Crystal & Space group & Method & Electronic mean free path ℓ at T = 300 K calculated with r²SCAN [nm] \\
\hline
Sc$_5$Se$_6$ & C2/m, monoclinic & phonons alone in r2SCAN, at 300 K & 5.0 \\
PmHg2Te & Cmcm & phonons alone in r2SCAN, at 300 K & 3.6 \\
Sc$_4$Rh$_7$Ge$_6$ & Im$\bar{3}$m, cubic & phonons alone in r2SCAN, at 300 K & 5.5 \\
ScNiRhSi$_3$ & I4/mmm, tetragonal & phonons alone in r2SCAN, at 300 K & 4.8 \\
Sc$_4$ZrN$_4$ & C2/m, monoclinic & phonons alone in r2SCAN, at 300 K & 11.2 \\
Nb$_8$TlC$_4$ & C2/m, monoclinic & phonons alone in r2SCAN, at 300 K & 3.4 \\
Th$_2$Ta$_3$Si$_4$ & P2$_1$/c, monoclinic & phonons alone in r2SCAN, at 300 K & 5.6 \\
CaErTe$_2$ & R$\bar{3}$m, rhombohedral & phonons alone in r2SCAN, at 300 K & 6.7 \\
ScTi$_2$N$_3$ & P$\bar{3}$m1, trigonal & phonons alone in r2SCAN, at 300 K & 4.8 \\
B2 ScIr & Pm$\bar{3}$m, cubic & phonons alone in r2SCAN, at 300 K & 110.2 \\
ZrGeSi & C2/c, monoclinic & phonons alone in r2SCAN, at 300 K & 9.6 \\
V2CAs & P63/mmc & phonons alone in r2SCAN, at 300 K & 4.4 \\
Y$_6$BeSe$_5$ & C2/m, monoclinic & phonons alone in r2SCAN, at 300 K & 8.0 \\
Ca$_2$Au$_7$Al$_3$ & P2/m, monoclinic & phonons alone in r2SCAN, at 300 K & 4.8 \\
Zr$_3$Au$_2$Al & Fd$\bar{3}$m, cubic & phonons alone in r2SCAN, at 300 K & 1.8 \\
Ag$_3$ZnIn & P$\bar{1}$, triclinic & phonons alone in r2SCAN, at 300 K & 15.6 \\